DFT results

When an isolated sheet of WMoSe2Te2 (Pm, no. 6) (N = 2 layers) is calculated with PET-OMat-S+D3(BJ) (machine-learned potential), the energy of cleavage is 0.56 J m⁻².

In experiments on PbS (Fm-3m), the ionisation energy is 5 eV (photoemission threshold). When a (001) slab of galena (lead sulfide) (Fm-3m, no. 225) (5.9 Å thick film) is calculated with r²SCAN, the E_vac − E_VBM is 4.66 eV.

When In replacing Mo (InMo) in WMoS2Se2 (P3m1, no. 156) (1 of 4 replaced) is calculated with PBE+D3(BJ), the a-axis lattice constant is 3.273 Å, the c lattice constant is 12.36 Å, the average nearest-neighbor distance at the 6-coordinate dopant site is 2.614 Å and the change in average atomic volume is 3.169 %.

When W replacing Nb (WNb) in C15 NbCr2 (1 of 8 replaced) is calculated with RPBE (remark: doubtful), the mean density of states in a window of roughly ±0.4 eV centred on EF is 1.054 states/eV per atom.